DFT results

[DFT-r2SCAN] cubic Laves phase Au₂Pb, -1.5% biaxial strain in the (001) plane, other dimensions held: softest optical mode frequency at q = 0 (negative if unstable) = -30.14 cm^-1
[DFT-PBEsol] VFeCoNi (Pmmm) (remark: doubtful): softest optical mode frequency at q = 0 (negative if unstable) = 195.2 cm^-1
[SevenNet-l3i5+D3(BJ) (machine-learned potential)] ordered Cd₀.₆Zn₀.₄Se₀.₈Te₀.₂ (Imm2): softest optical mode frequency at q = 0 (negative if unstable) = 23.58 cm^-1
[DFT-PBEsol] NbCu₂Al (P4/mmm): softest optical mode frequency at q = 0 (negative if unstable) = 149.0 cm^-1
[DFT-PBEsol] Ti₃FeTe₆ (R3̄): softest optical mode frequency at q = 0 (negative if unstable) = 98.82 cm^-1
[DFT-PBEsol] ScWO₄ (Cmmm): softest optical mode frequency at q = 0 (negative if unstable) = 115.0 cm^-1
[DFT-PBEsol] KZnN₃O₆ (R3): softest optical mode frequency at q = 0 (negative if unstable) = 82.97 cm^-1, orientationally averaged electronic relative permittivity εr,∞ = 3.208, static refractive index n(0) averaged over directions = 1.791, Δn (ne − no) = -0.013
[DFT-PBEsol] ordered Ga₀.₅Al₀.₅P₀.₆₂₅As₀.₃₇₅ (Pmm2): softest optical mode frequency at q = 0 (negative if unstable) = 67.73 cm^-1, orientationally averaged electronic relative permittivity εr,∞ = 10.24, photon energy at which the absorption coefficient reaches 10 μm⁻¹ = 2.494 eV, reflectance R at λ = 589 nm = 34.63 %, optical constant n at 589 nm = 3.855, k (589 nm) = 0.123
[DFT-PBEsol] TiNiSi3 (Cmmm): softest optical mode frequency at q = 0 (negative if unstable) = 77.81 cm^-1
[r2SCAN+D3(BJ)] CuAlTe₂ (Pm): softest optical mode frequency at q = 0 (negative if unstable) = 24.31 cm^-1
[DFT-PBEsol] Cs₆AgAuSe₂ (P6̄m2): softest optical mode frequency at q = 0 (negative if unstable) = -25.69 cm^-1, orientationally averaged electronic relative permittivity εr,∞ = 4.107, static refractive index n(0) averaged over directions = 2.027
[PET-OMat-S (machine-learned potential)] TiFeNiGa (F4̄3m) (remark: not the ground state): softest optical mode frequency at q = 0 (negative if unstable) = 200.1 cm^-1